Computed values

formula, symmetry, experiment, functional, remark, calculated energy band gap [eV]
InB5O8(OH)2, "C2, no. 5", -, r²SCAN, -, 5.39
Ba3SrO4, "Cmmm, no. 65", -, r²SCAN, -, 2.44
PrRhC2, Amm2, -, r²SCAN, 4f levels left out, 0.00
rhombohedral perovskite PrAlO3, -, -, r²SCAN, 4f levels left out, 4.49
Zr3SnO8, "I-42m, no. 121", -, r²SCAN, -, 4.46
Ca3Mn2Si4O14, "C2/c, no. 15", -, r²SCAN+U, -, 2.24
grattarolaite (Fe3O3(PO4)), -, -, r²SCAN+U, -, 2.76
MnF4, "I41/a, no. 88", -, r²SCAN+U, -, 2.56
Yb2IrGe2, C2/m, -, r²SCAN, -, 0.00
α-MnB2O4, -, -, r²SCAN+U, -, 4.91
Cs2SrV4O12, "P4/mmm, no. 123", -, r²SCAN, -, 3.03
AgAlGeS4, "I-4, no. 82", -, r²SCAN, -, 2.59
BaV(PO4)2, "C2/m, no. 12", -, r²SCAN+U, -, 1.43
La2B3Br, P-6m2, -, r²SCAN, -, 0.00
CuPdF4, "P21/c, no. 14", -, r²SCAN+rVV10, -, 0.58
AcSI, R-3m, -, r²SCAN+rVV10, -, 3.36
Fr2PdCl6, "Fm-3m, no. 225", -, r²SCAN+rVV10, -, 1.60
Na2Al2O(BO3)2, "P-31c, no. 163", -, r²SCAN, -, 5.03
Nb7B6C3, Cmmm, -, r²SCAN, -, 0.00
Bi3SnO7, "C2221, no. 20", -, r²SCAN, -, 0.25
ErBi2O4Br, "P4/mmm, no. 123", -, r²SCAN, 4f levels left out, 1.86
TaSbO4, "Pnna, no. 52", TaSbO4 (phase not stated): band gap 3.7 eV (powder), r²SCAN, -, 3.43
La2TeS2, P-3m1, -, r²SCAN+rVV10, -, 2.12
Sc5NCl8, "C2/m, no. 12", -, r²SCAN, -, 0.00